DFT results

formula & case & method & remark & bond dissociation energy at 0 K [eV] \\
\hline
gas-phase dissociation AlCl2(hfac) → AlCl2 + hfac & hfac: hexafluoroacetylacetonato & r2SCAN-D4//ωB97X-D3(BJ) & not checked against measurements & 5.80 \\
reaction Rh(CO)(PF3)(g) → Rh(PF3)(g) + CO(g) & - & CCSD(T)//ωB97X-D3(BJ) & not checked against measurements; some of this molecule's thresholds have a large triples correction & 1.47 \\
the gas-phase dissociation GaCl2I → GaCl2 + I & - & B2GP-PLYP-D3(BJ)//ωB97X-D3(BJ) & not checked against measurements & 2.95 \\
the gas-phase dissociation SnF4(AsH3) → SnF4 + AsH3 & - & r2SCAN-D4//ωB97X-D3(BJ) & not checked against measurements & 0.48 \\
gas-phase dissociation Ni(EtCp)F → Ni(EtCp) + F & - & r2SCAN-D4//ωB97X-D3(BJ) & not checked against measurements & 5.60 \\
CH3Br → CH2Br + H (gas phase) & - & r2SCAN-D4//ωB97X-D3(BJ) & not checked against measurements & 4.04 \\
SiF2 → SiF + F (gas phase) & - & B2GP-PLYP-D3(BJ)//ωB97X-D3(BJ) & not checked against measurements & 6.54 \\
SiHFI2 → SiHI2 + F (gas phase) & - & r2SCAN-D4//ωB97X-D3(BJ) & not checked against measurements & 6.14 \\
IrH2Cl → IrHCl + H (gas phase) & - & ωB97M-V//ωB97X-D3(BJ) & not checked against measurements & 3.03 \\
AlF(NH2)2 → Al(NH2)2 + F (gas phase) & - & PBE0-D3(BJ)//ωB97X-D3(BJ) & not checked against measurements & 6.61 \\
reaction LaCl3(NH3)(g) → LaCl3(g) + NH3(g) & - & r2SCAN-D4//ωB97X-D3(BJ) & not checked against measurements & 1.20 \\
the gas-phase dissociation SnMeI2 → SnI2 + CH3 & - & CCSD(T)//ωB97X-D3(BJ) & not checked against measurements & 1.08 \\
gas-phase dissociation AcOMe → CH3OCO + CH3 & parent molecule: methyl acetate & r2SCAN-D4//ωB97X-D3(BJ) & not checked against measurements & 3.72 \\
the gas-phase dissociation SiOFBr → SiFBr + O & - & PBE0-D3(BJ)//ωB97X-D3(BJ) & not checked against measurements & 5.27 \\
gas-phase dissociation Ga(iPr)3 → Ga(iPr)2 + iPr & - & PBE0-D3(BJ)//ωB97X-D3(BJ) & not checked against measurements & 2.60 \\
reaction PtCl2(CO)2(g) → PtCl2(CO)(g) + CO(g) & - & PBE0-D3(BJ)//ωB97X-D3(BJ) & not checked against measurements & 1.91 \\